crystal & case & theory & remark & result \\
\hline
substrate-free HfO2 film 6 cation layers thick, cut parallel to the (-111) plane of the monoclinic P21/c crystal & 2×1 cell, bare, 2 La_Hf + 1 V_O per 87 Å² cell, dopants in the second cation layer & r2SCAN on r2SCAN+rVV10 geometries & not checked against measurements & solution energy (taking up hexagonal La2O3 and giving off monoclinic HfO2) 1.105 eV per La; change on doping in the vacuum-level step (face near the dopants minus far face) -0.18 eV \\
a free-standing (001) film of 6 cation layers cut from monoclinic (P21/c) Hf0.5Zr0.5O2 & Hf and Zr in alternate planes, 2×1 cell, bare, doped with 2 La for Hf and 1 O vacancy per 53 Å² cell, dopants in the middle layers & one-shot HSE06 on r2SCAN+rVV10 orbitals and geometries & not checked against measurements & solution energy (taking up hexagonal La2O3 and giving off monoclinic HfO2) 0.417 eV per La \\